Computed values

Within HSE, a V_O+NH defect near the interface of orthorhombic-phase Hf$_{0.5}$Zr$_{0.5}$O$_2$(100) on amorphous SiO$_2$ (within orthorhombic-phase Hf$_{0.5}$Zr$_{0.5}$O$_2$ at a distance of 0.3 Å from interface 1) (remark: one site in one model; this method missed its lab check) is found to have an ε(0/-1) − E$_{VBM}$ (orthorhombic Hf$_{0.5}$Zr$_{0.5}$O$_2$) of 5.41 eV. A pair made of a H interstitial defect and a Ga dopant on an Al site in corundum (Al$_2$O$_3$) (charge 0, spin 1/2, about C3 symmetry, nucleus: Ga with 1 H at 1.86 Å and 6 O at 1.93 to 2.05 Å, part of the defect, 1.86 Å from the atom with the most spin) was studied in HSE (remark: this charge is never the stable one; the isotropic part lacks core polarization), where its ⁶⁹Ga isotropic hyperfine coupling equals -115 MHz and its ⁶⁹Ga anisotropic hyperfine parameter b (A∥ = a + 2b) equals 12.7 MHz. An O atom (neighbours In at 2.03 Å (which has 5 O), In at 2.05 Å (5 O), In at 2.08 Å (5 O); 3.04 Å from the defect) at interstitial H (charge -1; as H on metal; nearest metals Zn at 1.7 Å, Zn at 1.9 Å, In at 2.3 Å, Zn at 2.5 Å and Zn at 3.1 Å) in amorphous phase of In-Ga-Zn-O with 5:1:6 cation stoichiometry was studied in HSE06 on r²SCAN geometries (remark: such values missed their lab check; a learned potential made the glass; usually not the lowest form at this charge; includes a lasting rearrangement of the glass), where its ¹⁷O quadrupolar coupling constant C_Q equals 4.91 MHz and its quadrupole asymmetry parameter η equals 0.28. Within binary-encounter-Bethe (BEB) theory on G0W0 levels//ωB97X-D3(BJ), gaseous SiMeI2 (name: diiodo(methyl)silicon) (remark: not checked against measurements) is found to have an energy of the electron-impact ionisation cross-section maximum of 56 eV. Within r²SCAN + Kubo-Greenwood on PBEsol geometries, randomly distributed substitutional Al on Si sites in NiSi (space group Pnma, No. 62) (3.1 defects per 100 lattice sites, i.e. 6% of the Si sublattice, static lattice, directionally averaged) (remark: the extrapolation to zero broadening is over 20% unsure) is found to have a ρ$_0$ of 6.7 uOhm cm and a ratio of residual resistivity ρ$_0$ to defect content of 2.1 μΩ cm per % of sites. Ta-doped ZnO (P63mc, 6.25% of Zn sites substituted, 2.6×10²¹ cm⁻³) (periodic neutral dopants, r2SCAN lattice of the undoped material, dopant site symmetry 1, SOC not included) was studied in TASK on r²SCAN geometries (remark: not checked against measurements; the host is distorted throughout the cell; another form is close in energy, and other methods may prefer it; its carriers are neither clearly free nor bound), where its centre of the Ta d level in the conduction band measured from the top of the valence band equals 4.89 eV, its lower edge of the resonant Ta d level in the CB with respect to the VBM equals 4.00 eV, its upper edge of the Ta d level in the conduction band relative to the VBM equals 5.99 eV, its filling factor of the Ta d level inside the conduction band (CB) equals 0.0 % and its degree of localisation on Ta of the Ta d level in the conduction band equals 55 %. A pair made of Si on the Hf site and a B dopant on a Si site in hafnon (HfSiO$_4$) (charge -1, Cs symmetry, local vibrational mode: the 3rd highest of 3, in a phonon gap) was studied in r²SCAN, where its KE(defect B)/KE(mode) equals 0.28, its squared amplitude of the normalised mass-weighted eigenvector on one O atom at a distance of 1.53 Å from the defect B equals 0.24, its mode kinetic energy fraction on O at 1.45 Å from the defect B atom (higher value of 2 such neighbors) equals 0.07, its KE(O)/KE(mode) for O at 1.45 Å from defect B (lower ratio of 2 such atoms) equals 0.07, its kinetic energy fraction of the mode localized on a Si atom near the defect equals 0.06 and its squared amplitude of the normalised mass-weighted eigenvector on one O atom at a distance of 1.57 Å from the defect B equals 0.03. N$_2$H$_4$ adsorbed on Mo(321) with an I precoverage of 6.3 nm⁻² (surface cell area 1.11 nm²) was studied in r²SCAN+rVV10//rev-vdW-DF2 (remark: the same calculation in rev-vdW-DF2 missed its lab check on clean surfaces), where its adsorption energy ΔE$_{ads}$ (exothermic negative) equals -1.54 eV and its adsorption energy relative to that on the clean surface (positive = destabilized) equals 0.51 eV. *CH$_3$CHCHC(CH$_3$)O → *CH$_3$CCHC(CH$_3$)O + *H on the Al/Ru-terminated RuAl(110) facet was studied in r²SCAN+rVV10//rev-vdW-DF2 (remark: the same calculation in rev-vdW-DF2 missed its lab check; the slab's lower magnetic state isn't used), where its E$_a$ from the adsorbed reactant equals 0.45 eV and its transition-state energy relative to the gas-phase reactant equals -2.24 eV. A C atom (in C12H10Co2O6; bonded to 3 H and C; one of 3 alike) of reacted dicobalt hexacarbonyl tert-butylacetylene (rearranged) on bare Al(111) surface (adsorbate coverage of 0.91 per nm²) was studied in PBEsol ΔSCF on r²SCAN+rVV10 geometries (remark: not checked against measurements; other products may be lower; the hole is probably overscreened in this small cell; a charge-transfer final state, so the main line may lie higher), where its core-level C 1s binding-energy shift (relative to C bonded to 3 H and C in gaseous CCTBA, after adding the adsorbate-free surface's work function) equals -1.25 eV. Within HSE, a Re dopant on a B site in Al$_7$BN$_8$ (space group Cm, No. 8) (alloy with ordered site occupancies) (remark: spin-orbit coupling matters here, and is left out; less sure for a partly filled d or f shell; the host's gap may be too narrow) is found to have an acceptor level (−1/0) above E$_v$ of 3.96 eV, an acceptor level (−1/0) below E$_c$ of 1.08 eV, a double acceptor level (−2/−1) above E$_v$ of 4.50 eV and a double acceptor level (−2/−1) below E$_c$ of 0.55 eV. Within ωB97X-D3(BJ), the protonolysis reaction RhCl3 + HN(CH3)2 → Rh(N(CH3)2)Cl2 + HCl in the gas phase (remark: a ground state's spin is unsure) is found to have a Rh–Cl interatomic distance for the bond that reacts in the first reactant of 2.16 Å, a BO_Mayer(Rh–Cl) of the reacting bond in reactant 1 of 1.09 and a Hirshfeld charge q_Rh in reactant 1 of 0.47 e. An ordered alloy with boron at a site fraction x = 1/8 on the gallium sublattice of GaN (space group P6$_3$mc, No. 186) (wurtzite, charge-neutral Ga$_7$BN$_8$ supercell, space group P3m1, uniaxial tension along [0001], other stress components relaxed) was studied in r²SCAN (remark: not checked against measurements; earlier instabilities weren't tested), where its ideal tensile strength (first maximum of the true stress) equals 26.0 GPa, its engineering strain corresponding to the ideal tensile strength equals 8.1 % and its change in ideal tensile strength relative to the pure host equals -24.8 %. Within GGA-PBEsol, RP Ba$_4$Zr$_3$O$_{10}$ ((001) film, +2% equibiaxial in-plane strain, Cmce phase) (remark: not checked against measurements; its symmetry isn't settled) is found to have an energy of the strained cell relative to the stress-free cell of 182.1 meV per formula unit and a mean of the two in-plane principal stresses (tension taken as positive) of 5.3 GPa. Vacancy-mediated W diffusion in HfC (space group Fm$\bar{3}$m, No. 225) (replacing hafnium, with a hafnium-site vacancy as its partner) was studied in RPBE on r²SCAN geometries (remark: the same calculation in r2SCAN missed its lab check; a lower path may be missing), where its diffusion activation energy at constant vacancy concentration equals 5.08 eV. An O atom (neighbours Ga at 1.85 Å (which has 4 O), Ga at 1.86 Å (5 O), Zn at 1.91 Å (4 O)) in amorphous phase of In-Ga-Zn-O with 2:1:3 cation stoichiometry (no defects, quench #1, broadening = 1 eV, energy calibrated to expt. ZnO peak) was studied in r²SCAN with a full core hole (remark: such values missed their lab check; a learned potential made the glass), where its rising-edge energy at 0.25 Mb in the O K-edge absorption spectrum equals 532.72 eV, its O K-edge absorption centroid position in the 528–548 eV window equals 539.04 eV, its 1st peak energy in O K-XANES (of 4 peaks) equals 534.8 eV, its O K-edge XAS peak position (peak 2 of 4) equals 538.1 eV, its O K-edge XANES peak position (peak 3 of 4) equals 540.2 eV and its location of the 4th of 4 maxima in the O K-edge absorption cross-section equals 543.5 eV.